First-principles data

* HfZrO4 (HZO) [Pc], pair made of N substituting for O and Ga substituting for Hf (NO–GaHf), polar orthorhombic phase, Hf and Zr in alternate (001) planes, charge +3, at a 3-fold site of O, C1 symmetry, local vibrational mode: the highest of 2 found about its light atoms: RPBE at r2SCAN's lattice (remark: its lab check passed, but had no case like this; further local modes may be missing) harmonic frequency 1163 1/cm
* adsorbate-free InAs(110), band of the rock of CH3 bonded to Si (mixed with the antisymmetric Si-C stretch of CH3 bonded to Si; the 2nd highest in wavenumber of 3 such; 2 modes per cell) at the reacting site after the step SiMe3(NMe2) → SiMe3* + NMe2*, cell area 1.6 nm²: GGA-PBEsol (remark: the product may have lower forms) intensity-weighted harmonic frequency ΣI_iω_i/ΣI_i 731 1/cm